Calculations on monoclinic gold bismuth chloride AuBiCl₄ [C2/m] with PBE+D3(BJ) yield a mean distance d_avg of the 6 nearest atoms from the Au site of 2.843 Å. Calculations on monoclinic AuB₃O₆ [C2] with DFT (PBE) yield a mean distance d_avg of the 6 nearest atoms from the Au site of 2.210 Å. Calculations on monoclinic Au₂In₃ intermetallic [C2/m] with DFT (PBEsol) yield a mean distance d_avg of the 6 nearest atoms from the Au site of 2.802 Å.